{"compound": "ScNbO4", "space_group": "#30", "method": "DFT (r2SCAN)", "Sc root mean square displacement (1D RMSD) at 298 K [Å]": 0.069, "Nb root mean square displacement (1D RMSD) at 298 K [Å]": 0.060, "O root mean square displacement (1D RMSD) at 298 K [Å]": 0.077}
{"compound": "Fe15Co", "space_group": "#221", "method": "DFT (r2SCAN)", "Fe root mean square displacement (1D RMSD) at 298 K [Å]": 0.069, "Co root mean square displacement (1D RMSD) at 298 K [Å]": 0.066}
{"compound": "Cs2Se3", "space_group": "#36", "method": "r2SCAN+rVV10", "Cs root mean square displacement (1D RMSD) at 298 K [Å]": 0.172, "Se root mean square displacement (1D RMSD) at 298 K [Å]": 0.167}
{"compound": "PrSc3(BO3)4", "space_group": "#15", "method": "DFT (r2SCAN)", "Pr root mean square displacement (1D RMSD) at 298 K [Å]": 0.083, "Sc root mean square displacement (1D RMSD) at 298 K [Å]": 0.070, "B root mean square displacement (1D RMSD) at 298 K [Å]": 0.075, "O root mean square displacement (1D RMSD) at 298 K [Å]": 0.094}
{"compound": "LiGeBO4", "space_group": "#82", "method": "DFT (r2SCAN)", "Li root mean square displacement (1D RMSD) at 298 K [Å]": 0.108, "Ge root mean square displacement (1D RMSD) at 298 K [Å]": 0.062, "B root mean square displacement (1D RMSD) at 298 K [Å]": 0.069, "O root mean square displacement (1D RMSD) at 298 K [Å]": 0.077}
{"compound": "Na2HfSi2O7", "space_group": "P-1", "method": "DFT (r2SCAN)", "Na root mean square displacement (1D RMSD) at 298 K [Å]": 0.129, "Hf root mean square displacement (1D RMSD) at 298 K [Å]": 0.064, "Si root mean square displacement (1D RMSD) at 298 K [Å]": 0.066, "O root mean square displacement (1D RMSD) at 298 K [Å]": 0.094}
{"compound": "Ga2SiS", "space_group": "#122", "method": "DFT (r2SCAN)", "Ga root mean square displacement (1D RMSD) at 298 K [Å]": 0.098, "Si root mean square displacement (1D RMSD) at 298 K [Å]": 0.091, "S root mean square displacement (1D RMSD) at 298 K [Å]": 0.088}
{"compound": "CaFe3O5", "space_group": "Cmcm", "method": "r2SCAN+U", "Ca root mean square displacement (1D RMSD) at 298 K [Å]": 0.079, "Fe root mean square displacement (1D RMSD) at 298 K [Å]": 0.070, "O root mean square displacement (1D RMSD) at 298 K [Å]": 0.075}